Simulation summary

compound  space group  case  method  remark  result
cubic gallium(III) phosphide  -  vacancy-Te pair (V$_\text{P}$–Te$_\text{P}$), charge +1, spin 1/2, about C1 symmetry, nucleus: P with 4 Ga at 2.35 to 2.36 Å, 5.91 Å from the atom with the most spin  HSE  this charge is never the stable one  net unpaired spin inside the atomic Voronoi polyhedron 0.032 electrons; PAW-sphere s spin population of the atom 0.005 electrons; local p-channel spin population (PAW-sphere projection) 0.015 electrons; atomic d spin population ρ$_d$ (PAW sphere) 0.001 electrons
4H-silicon carbide  P6$_3$mc  substitutional Os on the Si site, 4H polytype, charge +1, spin 1/2, on the quasi-cubic site of Si, about Cs symmetry, nucleus: Os with 4 C at 1.95 to 1.98 Å, part of the defect and with the most spin  DD-PBE0 on HSE06 geometries  -  net unpaired spin inside the atomic Voronoi polyhedron 0.631 electrons